Simulation summary

crystal, space group, method, remark, bulk elastic modulus [GPa]
Cs4KCuO2Te, P4/mmm, SevenNet-l3i5 (machine-learned potential), -, 17
WRu8, I4/mmm, r2SCAN meta-GGA, -, 331
VPd7, Fm-3m, DFT (PBEsol), -, 200
PdCdIn4, P4/mmm, DFT (PBEsol), -, 58
Sc4PtAg2Ga, R-3m, PET-OMat-S (machine-learned potential), -, 91
IrAsTe, Pmn21, MACE-MPA-0 (machine-learned potential), -, 140
C7H5AtO2, P21, PET-MAD-S 1.6+D3(BJ) (machine-learned potential), -, 11
Hg3Zn5S6Te2, P3m1, r2SCAN meta-GGA, -, 61
CrPt4Cu3, I4/mmm, MACE-MPA-0 (machine-learned potential), -, 184
CdZn3S3Se, Pmm2, PET-OMAD-S (machine-learned potential), -, 68
SrPbTeO6, P312, MACE-MPA-0 (machine-learned potential), -, 79
PbZnSn2SeS3, Cm, PET-OMat-S (machine-learned potential), doubtful: it relaxed to a cell whose proportions differ from the given one's by over 8%, 12